HfZrO4 (I41/a); HSE (remark: doubtful: it includes the strain energy of another functional's geometry); energy of mixing from HfO2 and ZrO2 in the P42/nmc structure 0.777 meV/atom